Simulation summary

| compound | system | functional | remark | result |
|---|---|---|---|---|
| reaction Al(iPr-amd)Cl2* → Al(iPr-amd)Cl* + Cl* on Al/Co-terminated CoAl(110) | iPr-amd: N,N'-diisopropylacetamidinate | optB88-vdW//rev-vdW-DF2 | the same calculation in rev-vdW-DF2 missed its lab check | saddle-point energy with respect to the gaseous reactant -1.46 eV |
| the reaction HN(CH3)2* → N(CH3)2* + H* on Si-terminated tetragonal MoSi2(112) precovered with 2.4 N(CH3)2 per nm² | 1.24 nm² cell | RPBE//rev-vdW-DF2 | any barrier to entering the layer is left out | saddle-point energy with respect to the gaseous reactant 0.87 eV |
| reaction Mo((CH3)3CN)2(N(CH3)2)2* → Mo((CH3)3CN)2(CH3NCH2)(N(CH3)2)* + H* on Mo(110) precovered with 4.6 NH per nm² | 1.75 nm² cell | RPBE//rev-vdW-DF2 | - | saddle-point energy with respect to the gaseous reactant 1.50 eV; E_TS(covered) − E_TS(clean), both relative to the gas phase 1.45 eV |
| reaction Rh(acac)(cod)* → Rh(cyclo[CH2CH2CHCHCH2CHCHCH])(acac)* + H* on Rh(111) precovered with 2.5 CH3 per nm² | 1.57 nm² cell, acac: acetylacetonate, cod: 1,5-cyclooctadiene | r²SCAN+rVV10//rev-vdW-DF2 | the same calculation in rev-vdW-DF2 missed its lab check on clean surfaces' barriers; the search may have missed a lower arrangement of the layer; any barrier to entering the layer is left out; the slab's lower magnetic state isn't used | saddle-point energy with respect to the gaseous reactant -2.12 eV |